DFT results

F-43m AlAs(110) on I4/mmm Ba2ZnN2(001) / r²SCAN+rVV10 / work of separation: 0.546 J/m^2 / shortest nearest-neighbor distance across the interface: 3.43 angstrom / interfacial dipole shift: 3.00 eV
Fd-3m NdPt2(111) on Fm-3m Pt(111) / r²SCAN+rVV10 / work of separation: 4.27 J/m^2 / shortest nearest-neighbor distance across the interface: 2.60 angstrom / Φ(NdPt2) − Φ(Pt): -2.19 eV
Ti-terminated PbTiO3(100) (tetragonal perovskite structure)–Os(0001) interface / r²SCAN+rVV10 (remark: this method failed a lab check: a work of adhesion's change between two substrates) / work of separation: 1.92 J/m^2 / min(W_sep, 2γ_metal): 1.92 J/m^2 / contact angle: 118 °
SiC2N4(110)/AlF3(10-14), lattice match 2 / r²SCAN+rVV10 / work of separation: 1.13 J/m^2 / shortest nearest-neighbor distance across the interface: 1.67 angstrom / interfacial dipole shift: -2.01 eV
SiS2(010)/BiS2(10-1) / r²SCAN+rVV10 / work of separation: 0.215 J/m^2 / shortest nearest-neighbor distance across the interface: 3.30 angstrom / interfacial dipole shift: -0.282 eV
Pm-3m ThTe(110) on Fm-3m Cu(111), fit 2 / r²SCAN+rVV10 / work of separation: 2.25 J/m^2 / shortest nearest-neighbor distance across the interface: 2.69 angstrom / Φ(ThTe) − Φ(Cu): -2.31 eV
InNbO4(110)/MgS(100) / r²SCAN+rVV10 / work of separation: 0.920 J/m^2 / shortest nearest-neighbor distance across the interface: 1.91 angstrom / interfacial dipole shift: 1.44 eV
SiC2N4(110)/AlGaAs2(100) [zincblende (110)] / r²SCAN+rVV10 / work of separation: 0.850 J/m^2 / shortest nearest-neighbor distance across the interface: 1.90 angstrom / interfacial dipole shift: 1.11 eV